DFT results

Calculations on neutral Li in an interstitial position in rhombohedral TiTaV2O6 (space group R3, rhombohedral) (calculated in a cell of 40 atoms) with HSE06 (remark: doubtful) yield a net spin moment of the cell of 19 μB and a largest spin moment on one atom of 2.518 μB.
With PBEsol, we obtain for a neutral Sn vacancy in Rb2CdSn (space group Cmcm) (32-atom cell) (remark: doubtful: the moment doesn't fit the electron count, so bands are partly filled on this k-mesh) a net spin moment of the cell of 0.717 μB and a largest spin moment on one atom of 0.030 μB.